Computed values

W by PBEsol → density of states within about 0.4 eV of the Fermi level 0.481 states/eV per atom, shear modulus (Hill average) 156.4 GPa, Young's modulus (Hill average) 404.3 GPa, elastic constant C11 546.7 GPa, elastic constant C12 213.0 GPa, elastic constant C44 149.9 GPa; vs measured: shear modulus 150 GPa (soft), Young's modulus 410 GPa (bcc), C11 522 GPa, C12 198 GPa (cubic, single crystal, 293 K), C44 160.7 GPa (single crystal, 300 K, adiabatic)
TiV2Ir (P42/mmc), neutral Ti vacancy, 32-atom cell by r²SCAN → density of states within about 0.4 eV of the Fermi level 0.820 states/eV per atom
Mo2As3P (P1) by TASK → density of states within about 0.4 eV of the Fermi level 0.187 states/eV per atom
cubic ScHfCo4 (F-43m, cubic) by r²SCAN → density of states within about 0.4 eV of the Fermi level 1.227 states/eV per atom